Relaxed structures from a DFT study of Rh(PF3) adsorbed on Si-terminated MnP-type RhSi(011) (axes b < a < c) precovered with 15.2 Si per nm²

They can include metastable forms and reference structures, such as a clean host or a free molecule. Learned potentials proposed many of the starting structures, and made any amorphous part.

A slab (F3PRh49Si72), relaxed in rev-vdW-DF2 with the first 48 atoms held:
125
Lattice="13.2151 0 0 -5.5688 11.9845 0 0 0 25" pbc="T T F"
Si 12.645 1.027 6
Si 5.431 1.414 6
Si 7.949 4.023 6
Si 0.735 4.41 6
Si 3.253 7.019 6
Si 9.255 7.406 6
Si -1.443 10.016 6
Si 4.559 10.403 6
Rh 10.353 0.718 6.726
Rh 1.421 2.201 6.726
Rh 5.657 3.714 6.726
Rh 9.94 5.197 6.726
Rh 0.961 6.71 6.726
Rh 5.244 8.194 6.726
Rh -3.735 9.707 6.726
Rh 0.548 11.19 6.726
Rh 3.475 0.243 6.992
Rh 7.711 1.756 6.992
Rh -1.221 3.239 6.992
Rh 3.015 4.752 6.992
Rh 7.298 6.235 6.992
Rh -1.681 7.748 6.992
Rh 2.602 9.231 6.992
Rh 6.838 10.744 6.992
Si 3.701 2.543 7.718
Si 9.702 2.93 7.718
Si -0.995 5.539 7.718
Si 5.006 5.926 7.718
Si 7.524 8.535 7.718
Si 0.31 8.922 7.718
Si 2.828 11.531 7.718
Si -4.386 11.918 7.718
Si 0.161 2.173 8.795
Si 6.162 2.559 8.795
Si 8.68 5.169 8.795
Si 1.466 5.556 8.795
Si 3.984 8.165 8.795
Si -3.23 8.552 8.795
Si -0.712 11.161 8.795
Si 5.289 11.548 8.795
Rh 6.848 0.35 9.521
Rh 11.084 1.863 9.521
Rh 2.152 3.346 9.521
Rh 6.388 4.859 9.521
Rh -2.544 6.343 9.521
Rh 1.692 7.856 9.521
Rh 5.975 9.339 9.521
Rh -3.004 10.852 9.521
Rh 4.233 1.406 9.825
Rh 8.446 2.919 9.821
Rh -0.471 4.398 9.774
Rh 3.76 5.918 9.776
Rh 8.052 7.4 9.789
Rh -0.95 8.906 9.784
Rh 3.357 10.404 9.786
Rh 7.583 11.921 9.781
Si 8.243 9.72 10.449
Si 9.082 0.728 10.515
Si 1.943 1.077 10.505
Si 4.429 3.712 10.49
Si 10.463 4.076 10.481
Si -0.286 6.695 10.52
Si 5.76 7.072 10.482
Si 1.045 10.098 10.459
Si 11.647 0.752 11.58
Si 0.956 3.38 11.577
Si 6.945 3.723 11.636
Si 9.44 6.339 11.596
Si 2.218 6.737 11.553
Si 4.762 9.358 11.597
Si -2.46 9.762 11.621
Si 5.672 0.378 11.659
Rh 2.437 9.043 12.212
Rh -1.342 3.095 12.32
Rh 2.952 4.593 12.319
Rh 7.105 6.054 12.325
Rh 6.775 10.516 12.289
Rh -1.761 7.523 12.377
Rh 8.794 8.503 12.431
Rh 3.296 0.087 12.466
Rh 7.625 1.552 12.547
Rh 9.203 4.07 12.546
Rh -0.224 10.015 12.534
Rh 4.085 11.519 12.507
Rh 0.668 1.111 12.602
Rh 4.955 2.564 12.552
Rh 0.302 5.564 12.591
Rh 4.484 7.125 12.566
Si 10.031 1.804 13.288
Si 2.681 2.371 13.301
Si 5.239 4.87 13.319
Si -2.073 5.344 13.262
Si 0.609 7.844 13.299
Si 6.528 8.262 13.314
Si -4.268 10.806 13.296
Si 1.824 11.186 13.398
Si 3.162 8.249 14.308
Si -0.755 1.948 14.433
Si -1.054 11.269 14.425
Si 1.831 4.495 14.505
Si -0.494 4.234 14.738
Si 6.692 10.39 14.747
Si 6.593 1.376 14.797
Si 3.531 6.023 14.839
Si 7.111 6.136 14.757
Si -2.045 7.653 14.829
Si 2.499 0.403 14.9
Si 9.067 4.88 14.896
Si 9.11 8.679 14.899
Si 4.679 11.461 14.892
Si 8.563 2.631 15.016
Si 4.879 2.904 15.062
Si -0.174 9.019 15.171
Si 2.965 10.154 15.663
Rh 0.886 11.185 15.719
Si 10.561 1.556 15.873
Si 2.649 2.596 15.855
Si -2.13 5.534 15.921
Si 6.941 8.241 15.878
Si -4.464 10.771 15.903
Si 5.377 5.029 15.951
P 0.371 11.748 17.807
F 4.556 0.482 18.114
F 6.872 0.806 18.55
F 0.301 10.667 18.961

A slab (F3PRh49Si72), relaxed in rev-vdW-DF2 with the first 48 atoms held:
125
Lattice="13.2151 0 0 -5.5688 11.9845 0 0 0 25" pbc="T T F"
Si 12.645 1.027 6
Si 5.431 1.414 6
Si 7.949 4.023 6
Si 0.735 4.41 6
Si 3.253 7.019 6
Si 9.255 7.406 6
Si -1.443 10.016 6
Si 4.559 10.403 6
Rh 10.353 0.718 6.726
Rh 1.421 2.201 6.726
Rh 5.657 3.714 6.726
Rh 9.94 5.197 6.726
Rh 0.961 6.71 6.726
Rh 5.244 8.194 6.726
Rh -3.735 9.707 6.726
Rh 0.548 11.19 6.726
Rh 3.475 0.243 6.992
Rh 7.711 1.756 6.992
Rh -1.221 3.239 6.992
Rh 3.015 4.752 6.992
Rh 7.298 6.235 6.992
Rh -1.681 7.748 6.992
Rh 2.602 9.231 6.992
Rh 6.838 10.744 6.992
Si 3.701 2.543 7.718
Si 9.702 2.93 7.718
Si -0.995 5.539 7.718
Si 5.006 5.926 7.718
Si 7.524 8.535 7.718
Si 0.31 8.922 7.718
Si 2.828 11.531 7.718
Si -4.386 11.918 7.718
Si 0.161 2.173 8.795
Si 6.162 2.559 8.795
Si 8.68 5.169 8.795
Si 1.466 5.556 8.795
Si 3.984 8.165 8.795
Si -3.23 8.552 8.795
Si -0.712 11.161 8.795
Si 5.289 11.548 8.795
Rh 6.848 0.35 9.521
Rh 11.084 1.863 9.521
Rh 2.152 3.346 9.521
Rh 6.388 4.859 9.521
Rh -2.544 6.343 9.521
Rh 1.692 7.856 9.521
Rh 5.975 9.339 9.521
Rh -3.004 10.852 9.521
Rh 4.232 1.406 9.824
Rh 8.446 2.919 9.821
Rh -0.471 4.398 9.774
Rh 3.759 5.918 9.776
Rh 8.052 7.4 9.789
Rh -0.95 8.906 9.784
Rh 3.357 10.404 9.785
Rh 7.583 11.921 9.781
Si 8.243 9.72 10.449
Si 9.082 0.727 10.514
Si 1.942 1.077 10.505
Si 4.429 3.712 10.491
Si 10.463 4.076 10.481
Si -0.286 6.695 10.52
Si 5.76 7.072 10.482
Si 1.045 10.098 10.459
Si 11.648 0.752 11.58
Si 0.956 3.379 11.578
Si 6.945 3.723 11.636
Si 9.44 6.339 11.596
Si 2.218 6.737 11.553
Si 4.762 9.357 11.597
Si -2.46 9.761 11.621
Si 5.672 0.378 11.659
Rh 2.437 9.042 12.212
Rh -1.342 3.095 12.32
Rh 2.952 4.593 12.321
Rh 7.105 6.054 12.325
Rh 6.775 10.515 12.288
Rh -1.762 7.523 12.377
Rh 8.794 8.503 12.431
Rh 3.296 0.087 12.465
Rh 7.625 1.552 12.547
Rh 9.203 4.07 12.545
Rh -0.224 10.015 12.536
Rh 4.085 11.518 12.506
Rh 0.669 1.111 12.602
Rh 4.955 2.563 12.553
Rh 0.301 5.563 12.591
Rh 4.484 7.125 12.566
Si 10.031 1.804 13.289
Si 2.681 2.371 13.302
Si 5.239 4.87 13.319
Si -2.073 5.343 13.262
Si 0.609 7.843 13.298
Si 6.528 8.261 13.314
Si -4.268 10.805 13.296
Si 1.825 11.186 13.398
Si 3.164 8.25 14.307
Si -0.756 1.947 14.433
Si -1.056 11.271 14.424
Si 1.831 4.494 14.507
Si -0.495 4.233 14.738
Si 6.692 10.389 14.746
Si 6.593 1.375 14.797
Si 3.53 6.023 14.838
Si 7.11 6.134 14.757
Si -2.046 7.652 14.829
Si 2.497 0.404 14.9
Si 9.066 4.878 14.896
Si 9.11 8.68 14.899
Si 4.679 11.459 14.891
Si 8.563 2.63 15.017
Si 4.88 2.904 15.062
Si -0.175 9.019 15.169
Si 2.966 10.153 15.665
Rh 0.885 11.182 15.717
Si 10.561 1.555 15.873
Si 2.65 2.596 15.857
Si -2.13 5.533 15.921
Si 6.942 8.239 15.877
Si -4.464 10.771 15.904
Si 5.375 5.029 15.951
P 0.35 11.732 17.804
F 4.498 0.389 18.113
F 6.795 0.842 18.54
F 0.341 10.654 18.962

A slab (F3PRh49Si72), relaxed in rev-vdW-DF2 with the first 48 atoms held:
125
Lattice="13.2151 0 0 -5.5688 11.9845 0 0 0 25" pbc="T T F"
Si 12.645 1.027 6
Si 5.431 1.414 6
Si 7.949 4.023 6
Si 0.735 4.41 6
Si 3.253 7.019 6
Si 9.255 7.406 6
Si -1.443 10.016 6
Si 4.559 10.403 6
Rh 10.353 0.718 6.726
Rh 1.421 2.201 6.726
Rh 5.657 3.714 6.726
Rh 9.94 5.197 6.726
Rh 0.961 6.71 6.726
Rh 5.244 8.194 6.726
Rh -3.735 9.707 6.726
Rh 0.548 11.19 6.726
Rh 3.475 0.243 6.992
Rh 7.711 1.756 6.992
Rh -1.221 3.239 6.992
Rh 3.015 4.752 6.992
Rh 7.298 6.235 6.992
Rh -1.681 7.748 6.992
Rh 2.602 9.231 6.992
Rh 6.838 10.744 6.992
Si 3.701 2.543 7.718
Si 9.702 2.93 7.718
Si -0.995 5.539 7.718
Si 5.006 5.926 7.718
Si 7.524 8.535 7.718
Si 0.31 8.922 7.718
Si 2.828 11.531 7.718
Si -4.386 11.918 7.718
Si 0.161 2.173 8.795
Si 6.162 2.559 8.795
Si 8.68 5.169 8.795
Si 1.466 5.556 8.795
Si 3.984 8.165 8.795
Si -3.23 8.552 8.795
Si -0.712 11.161 8.795
Si 5.289 11.548 8.795
Rh 6.848 0.35 9.521
Rh 11.084 1.863 9.521
Rh 2.152 3.346 9.521
Rh 6.388 4.859 9.521
Rh -2.544 6.343 9.521
Rh 1.692 7.856 9.521
Rh 5.975 9.339 9.521
Rh -3.004 10.852 9.521
Rh 4.233 1.406 9.824
Rh 8.446 2.919 9.821
Rh -0.471 4.398 9.774
Rh 3.759 5.918 9.776
Rh 8.052 7.4 9.789
Rh -0.95 8.906 9.784
Rh 3.357 10.404 9.786
Rh 7.583 11.921 9.781
Si 8.243 9.72 10.449
Si 9.082 0.727 10.515
Si 1.942 1.077 10.505
Si 4.429 3.712 10.491
Si 10.463 4.076 10.481
Si -0.286 6.695 10.52
Si 5.76 7.072 10.482
Si 1.045 10.098 10.459
Si 11.648 0.752 11.58
Si 0.956 3.379 11.577
Si 6.945 3.723 11.636
Si 9.44 6.339 11.596
Si 2.218 6.737 11.553
Si 4.762 9.357 11.597
Si -2.459 9.762 11.621
Si 5.673 0.378 11.659
Rh 2.437 9.042 12.212
Rh -1.342 3.095 12.32
Rh 2.952 4.593 12.32
Rh 7.105 6.054 12.325
Rh 6.775 10.515 12.288
Rh -1.762 7.523 12.377
Rh 8.794 8.503 12.431
Rh 3.296 0.087 12.465
Rh 7.625 1.553 12.548
Rh 9.203 4.07 12.545
Rh -0.224 10.015 12.535
Rh 4.085 11.518 12.507
Rh 0.669 1.111 12.602
Rh 4.955 2.563 12.553
Rh 0.301 5.564 12.591
Rh 4.484 7.125 12.566
Si 10.031 1.804 13.288
Si 2.681 2.372 13.301
Si 5.239 4.87 13.319
Si -2.073 5.344 13.262
Si 0.609 7.843 13.298
Si 6.528 8.262 13.314
Si -4.268 10.805 13.296
Si 1.824 11.186 13.398
Si 3.164 8.25 14.307
Si -0.756 1.947 14.433
Si -1.056 11.271 14.424
Si 1.831 4.495 14.506
Si -0.495 4.234 14.738
Si 6.692 10.39 14.746
Si 6.592 1.375 14.797
Si 3.531 6.023 14.838
Si 7.11 6.136 14.757
Si -2.046 7.652 14.829
Si 2.496 0.405 14.899
Si 9.066 4.879 14.896
Si 9.11 8.679 14.899
Si 4.679 11.46 14.892
Si 8.562 2.63 15.015
Si 4.878 2.904 15.063
Si -0.175 9.019 15.168
Si 2.965 10.154 15.664
Rh 0.884 11.183 15.717
Si 10.561 1.556 15.873
Si 2.648 2.596 15.857
Si -2.13 5.534 15.921
Si 6.942 8.24 15.878
Si -4.465 10.771 15.904
Si 5.376 5.03 15.951
P 0.359 11.732 17.807
F 4.539 0.458 18.113
F 6.852 0.785 18.566
F 0.284 10.64 18.95

A slab (F3PRh49Si72), relaxed in rev-vdW-DF2 with the first 48 atoms held:
125
Lattice="13.2151 0 0 -5.5688 11.9845 0 0 0 25" pbc="T T F"
Si 12.645 1.027 6
Si 5.431 1.414 6
Si 7.949 4.023 6
Si 0.735 4.41 6
Si 3.253 7.019 6
Si 9.255 7.406 6
Si -1.443 10.016 6
Si 4.559 10.403 6
Rh 10.353 0.718 6.726
Rh 1.421 2.201 6.726
Rh 5.657 3.714 6.726
Rh 9.94 5.197 6.726
Rh 0.961 6.71 6.726
Rh 5.244 8.194 6.726
Rh -3.735 9.707 6.726
Rh 0.548 11.19 6.726
Rh 3.475 0.243 6.992
Rh 7.711 1.756 6.992
Rh -1.221 3.239 6.992
Rh 3.015 4.752 6.992
Rh 7.298 6.235 6.992
Rh -1.681 7.748 6.992
Rh 2.602 9.231 6.992
Rh 6.838 10.744 6.992
Si 3.701 2.543 7.718
Si 9.702 2.93 7.718
Si -0.995 5.539 7.718
Si 5.006 5.926 7.718
Si 7.524 8.535 7.718
Si 0.31 8.922 7.718
Si 2.828 11.531 7.718
Si -4.386 11.918 7.718
Si 0.161 2.173 8.795
Si 6.162 2.559 8.795
Si 8.68 5.169 8.795
Si 1.466 5.556 8.795
Si 3.984 8.165 8.795
Si -3.23 8.552 8.795
Si -0.712 11.161 8.795
Si 5.289 11.548 8.795
Rh 6.848 0.35 9.521
Rh 11.084 1.863 9.521
Rh 2.152 3.346 9.521
Rh 6.388 4.859 9.521
Rh -2.544 6.343 9.521
Rh 1.692 7.856 9.521
Rh 5.975 9.339 9.521
Rh -3.004 10.852 9.521
Rh 4.233 1.406 9.825
Rh 8.446 2.919 9.821
Rh -0.471 4.398 9.774
Rh 3.76 5.918 9.776
Rh 8.052 7.4 9.789
Rh -0.95 8.906 9.784
Rh 3.357 10.404 9.785
Rh 7.583 11.921 9.781
Si 8.243 9.72 10.449
Si 9.082 0.727 10.514
Si 1.942 1.077 10.505
Si 4.429 3.712 10.491
Si 10.463 4.076 10.481
Si -0.286 6.695 10.52
Si 5.76 7.072 10.482
Si 1.045 10.098 10.459
Si 11.648 0.752 11.58
Si 0.956 3.379 11.577
Si 6.944 3.723 11.636
Si 9.44 6.339 11.596
Si 2.218 6.737 11.553
Si 4.762 9.357 11.597
Si -2.46 9.762 11.621
Si 5.672 0.378 11.659
Rh 2.437 9.042 12.212
Rh -1.342 3.095 12.32
Rh 2.951 4.593 12.32
Rh 7.105 6.054 12.325
Rh 6.775 10.515 12.288
Rh -1.762 7.523 12.376
Rh 8.794 8.503 12.431
Rh 3.296 0.087 12.465
Rh 7.624 1.553 12.547
Rh 9.203 4.07 12.545
Rh -0.224 10.015 12.535
Rh 4.085 11.518 12.506
Rh 0.669 1.111 12.602
Rh 4.955 2.563 12.553
Rh 0.301 5.564 12.591
Rh 4.484 7.125 12.566
Si 10.03 1.804 13.288
Si 2.681 2.371 13.302
Si 5.239 4.87 13.319
Si -2.073 5.344 13.261
Si 0.609 7.843 13.298
Si 6.528 8.262 13.314
Si -4.268 10.805 13.296
Si 1.824 11.186 13.398
Si 3.164 8.25 14.308
Si -0.756 1.947 14.433
Si -1.056 11.271 14.424
Si 1.831 4.494 14.507
Si -0.495 4.233 14.737
Si 6.692 10.39 14.746
Si 6.591 1.376 14.796
Si 3.531 6.023 14.837
Si 7.111 6.136 14.757
Si -2.046 7.652 14.828
Si 2.497 0.404 14.9
Si 9.066 4.879 14.895
Si 9.11 8.679 14.899
Si 4.679 11.46 14.891
Si 8.562 2.631 15.015
Si 4.878 2.904 15.063
Si -0.175 9.02 15.168
Si 2.965 10.155 15.665
Rh 0.884 11.184 15.717
Si 10.561 1.556 15.872
Si 2.649 2.595 15.857
Si -2.13 5.534 15.92
Si 6.942 8.24 15.878
Si -4.464 10.771 15.904
Si 5.376 5.03 15.951
P 0.352 11.732 17.806
F 4.51 0.412 18.114
F 6.813 0.822 18.552
F 0.321 10.646 18.957

A slab (F3PRh49Si72), relaxed in rev-vdW-DF2 with the first 48 atoms held:
125
Lattice="13.2151 0 0 -5.5688 11.9845 0 0 0 25" pbc="T T F"
Si 12.645 1.027 6
Si 5.431 1.414 6
Si 7.949 4.023 6
Si 0.735 4.41 6
Si 3.253 7.019 6
Si 9.255 7.406 6
Si -1.443 10.016 6
Si 4.559 10.403 6
Rh 10.353 0.718 6.726
Rh 1.421 2.201 6.726
Rh 5.657 3.714 6.726
Rh 9.94 5.197 6.726
Rh 0.961 6.71 6.726
Rh 5.244 8.194 6.726
Rh -3.735 9.707 6.726
Rh 0.548 11.19 6.726
Rh 3.475 0.243 6.992
Rh 7.711 1.756 6.992
Rh -1.221 3.239 6.992
Rh 3.015 4.752 6.992
Rh 7.298 6.235 6.992
Rh -1.681 7.748 6.992
Rh 2.602 9.231 6.992
Rh 6.838 10.744 6.992
Si 3.701 2.543 7.718
Si 9.702 2.93 7.718
Si -0.995 5.539 7.718
Si 5.006 5.926 7.718
Si 7.524 8.535 7.718
Si 0.31 8.922 7.718
Si 2.828 11.531 7.718
Si -4.386 11.918 7.718
Si 0.161 2.173 8.795
Si 6.162 2.559 8.795
Si 8.68 5.169 8.795
Si 1.466 5.556 8.795
Si 3.984 8.165 8.795
Si -3.23 8.552 8.795
Si -0.712 11.161 8.795
Si 5.289 11.548 8.795
Rh 6.848 0.35 9.521
Rh 11.084 1.863 9.521
Rh 2.152 3.346 9.521
Rh 6.388 4.859 9.521
Rh -2.544 6.343 9.521
Rh 1.692 7.856 9.521
Rh 5.975 9.339 9.521
Rh -3.004 10.852 9.521
Rh 4.233 1.406 9.824
Rh 8.446 2.919 9.821
Rh -0.471 4.398 9.774
Rh 3.76 5.918 9.776
Rh 8.052 7.4 9.789
Rh -0.95 8.906 9.784
Rh 3.357 10.404 9.785
Rh 7.583 11.921 9.781
Si 8.243 9.72 10.449
Si 9.083 0.727 10.514
Si 1.942 1.078 10.505
Si 4.429 3.712 10.491
Si 10.463 4.076 10.481
Si -0.286 6.695 10.52
Si 5.76 7.072 10.482
Si 1.045 10.098 10.459
Si 11.648 0.752 11.58
Si 0.956 3.38 11.578
Si 6.945 3.723 11.636
Si 9.44 6.339 11.596
Si 2.218 6.737 11.553
Si 4.762 9.357 11.597
Si -2.46 9.761 11.621
Si 5.672 0.378 11.659
Rh 2.437 9.043 12.212
Rh -1.342 3.095 12.32
Rh 2.952 4.593 12.32
Rh 7.105 6.054 12.325
Rh 6.775 10.515 12.288
Rh -1.762 7.523 12.377
Rh 8.794 8.503 12.43
Rh 3.296 0.087 12.464
Rh 7.624 1.553 12.547
Rh 9.203 4.07 12.545
Rh -0.224 10.015 12.535
Rh 4.085 11.518 12.506
Rh 0.669 1.111 12.603
Rh 4.955 2.564 12.553
Rh 0.301 5.564 12.591
Rh 4.484 7.126 12.566
Si 10.031 1.804 13.288
Si 2.681 2.372 13.301
Si 5.239 4.87 13.319
Si -2.073 5.344 13.262
Si 0.609 7.844 13.299
Si 6.528 8.262 13.314
Si -4.268 10.805 13.296
Si 1.824 11.186 13.398
Si 3.163 8.251 14.308
Si -0.756 1.948 14.433
Si -1.056 11.271 14.423
Si 1.832 4.495 14.506
Si -0.494 4.234 14.738
Si 6.691 10.39 14.746
Si 6.591 1.376 14.795
Si 3.531 6.024 14.838
Si 7.111 6.136 14.757
Si -2.046 7.652 14.829
Si 2.496 0.404 14.899
Si 9.066 4.879 14.896
Si 9.109 8.679 14.899
Si 4.678 11.46 14.891
Si 8.562 2.631 15.015
Si 4.879 2.905 15.063
Si -0.175 9.02 15.169
Si 2.963 10.155 15.666
Rh 0.883 11.184 15.717
Si 10.56 1.556 15.872
Si 2.649 2.596 15.857
Si -2.13 5.534 15.921
Si 6.941 8.24 15.878
Si -4.465 10.771 15.904
Si 5.376 5.03 15.951
P 0.341 11.737 17.802
F 4.472 0.356 18.111
F 6.756 0.879 18.526
F 0.369 10.669 18.97
